Q: What does DFT-LDA give for polar orthorhombic (Pca21) HfO2 with Eu on 6.25% of the cation sites and compensating vacancies on 1.56% of the O sites (stress-free, one quasi-random Hf30Eu2O63 cell, uniform polarization reversal through the tetragonal structure) (remark: the same calculation in r2SCAN+rVV10 missed its lab check; the tetragonal structure is distorted; real films switch at far lower fields)?
A: The intrinsic coercive field from the maximum slope of the switching path, forward is 15.3 MV/cm and the intrinsic coercive field from the maximum slope of the switching path, backward is 11.1 MV/cm.

Task: estimate the r²SCAN+rVV10 result for wurtzite-phase AlN in which 12.5% of the cations are replaced by magnesium and 12.5% by hafnium, with every second basal cation layer left undoped (Al36Mg6Hf6N48 cell at zero stress, uniform ferroelectric switching through the h-BN-like structure) (remark: this method missed its lab check; real films switch at far lower fields).
Answer: intrinsic coercive field from the maximum slope of the switching path, forward 22.3 MV/cm and intrinsic coercive field from the maximum slope of the switching path, backward 22.3 MV/cm

Task: estimate the r²SCAN result for polar orthorhombic (Pca21) ZrO2 with V on 3.12% of the cation sites and N on 1.56% of the anion sites (stress-free, one quasi-random Zr31VO63N cell, uniform polarization reversal with oxygen crossing the cation planes, through Pbcm) (remark: the same calculation in r2SCAN+rVV10 missed its lab check; real films switch at far lower fields).
Answer: intrinsic coercive field from the maximum slope of the switching path, forward 13.5 MV/cm and intrinsic coercive field from the maximum slope of the switching path, backward 13.4 MV/cm

Task: estimate the GGA-PBEsol result for the noncentrosymmetric orthorhombic Pca2₁ polymorph of ZrO2 ((101)-oriented film under +2% epitaxial (biaxial) strain, coherent switching by the shift-across (SA) path through Pbcm) (remark: the same calculation in r2SCAN+rVV10 missed its lab check; real films switch at far lower fields).
Answer: intrinsic coercive field from the maximum slope of the switching path, forward 16.3 MV/cm and intrinsic coercive field from the maximum slope of the switching path, backward 16.2 MV/cm

Task: estimate the GGA-PBEsol result for polar orthorhombic (Pca21) ZrO2 with La on 6.25% of the cation sites and compensating vacancies on 1.56% of the O sites ((111) film at +1% biaxial strain, one quasi-random Zr30La2O63 cell, uniform polarization reversal through the tetragonal structure) (remark: the same calculation in r2SCAN+rVV10 missed its lab check; the tetragonal structure is distorted; real films switch at far lower fields).
Answer: intrinsic coercive field from the maximum slope of the switching path, forward 9.5 MV/cm and intrinsic coercive field from the maximum slope of the switching path, backward 4.2 MV/cm

Task: estimate the DFT-LDA result for wurtzite Zn0.67Mg0.33O:Si with 4.17% cation-site substitution and 4.17% of cation sites vacant for charge compensation (stress-free, single Zn28Mg16Si2O48 special quasirandom structure, collective polarization reversal through the hexagonal-BN-like intermediate) (remark: the same calculation in r2SCAN+rVV10 missed its lab check; real films switch at far lower fields).
Answer: intrinsic coercive field from the maximum slope of the switching path, forward 11.7 MV/cm and intrinsic coercive field from the maximum slope of the switching path, backward 10.6 MV/cm

Task: estimate the GGA-PBEsol result for polar orthorhombic ZrO2 (space group 29) with cation-site Er at 6.25% and compensating O vacancies on 1.56% of the O sublattice ((001)-oriented film at +2% epitaxial strain, biaxial, one Zr30Er2O63 special quasirandom structure, uniform switching in which polar layers become spacers and vice versa) (remark: the same calculation in r2SCAN+rVV10 missed its lab check; probably an upper bound; real films switch at far lower fields).
Answer: intrinsic coercive field from the maximum slope of the switching path, forward 26.7 MV/cm and intrinsic coercive field from the maximum slope of the switching path, backward 24.0 MV/cm

Q: What does r²SCAN give for Pca2₁ ZrO2 with Sr on 3.12% and W on 3.12% of the cation sites (fully relaxed at zero stress, one Zr30SrWO64 special quasirandom structure, uniform switching path that exchanges the polar and spacer layers) (remark: the same calculation in r2SCAN+rVV10 missed its lab check; real films switch at far lower fields)?
A: The intrinsic coercive field from the maximum slope of the switching path, forward is 6.8 MV/cm and the intrinsic coercive field from the maximum slope of the switching path, backward is 6.4 MV/cm.